formula; space group; system; method; remark; surface energy [J/m²]
HfTlS2F; P2_1/m, monoclinic; (010) slab, 5.5-Å-thick slab; PBEsol; -; 0.62
Cu3Au-type Ni3Pt; -; (111) slab, 6.2-Å-thick slab; PBEsol; -; 2.13
Ca2NiCu; R3m; (11-20) surface, 4.0 Å film; MACE-MPA-0 (machine-learned potential); -; 0.68
PdSeI2; P-1, triclinic; (100) slab, 12.3-Å-thick slab; MACE-MPA-0+D3(BJ) (machine-learned potential); -; 0.43
Co2TaB4; Immm, orthorhombic; (001) slab, 6.2-Å-thick slab; r²SCAN+rVV10; -; 3.13
Hf6Sb2As; P-62m; (10-10) surface, 19.4 Å film; PET-OMat-S (machine-learned potential); -; 1.32
Pt5Cu6Zn; Immm; (001) surface, 17.1 Å film; r²SCAN+D3(BJ)+SOC; doubtful: it includes the strain energy of another functional's geometry; 2.46
indium phosphate; I-4, tetragonal; (100) slab, 5.2-Å-thick slab; MACE-MPA-0 (machine-learned potential); -; 0.30
Cu7Pd2; P-31m, trigonal; (11-20) slab, 4.5-Å-thick slab; LDA; doubtful: it includes the strain energy of another functional's geometry; 2.16
PdRuP; F-43m, cubic; (110) slab, 5.9-Å-thick slab; SCAN+rVV10; doubtful: it includes the strain energy of another functional's geometry; 1.97
Lu2Te3; R-3; (11-20) surface, 7.3 Å film; HSE06; -; 0.47
NbLaSi3; P6_3/mmc, hexagonal; (11-20) slab, 12.4-Å-thick slab; r²SCAN; -; 1.66
Mn2Pd3Au6; C2/m; (100) surface, 8.6 Å film; r²SCAN; -; 1.37
Pt3YAs; I4mm, tetragonal; (100) slab, 8.0-Å-thick slab; r²SCAN+SOC; -; 1.44
AgPt2; P2_1/m, monoclinic; (001) slab, 8.3-Å-thick slab; r²SCAN+SOC; doubtful: it includes the strain energy of another functional's geometry; 1.57
IrScO4; P2_1/c, monoclinic; (001) slab, 7.0-Å-thick slab; PBEsol; -; 1.31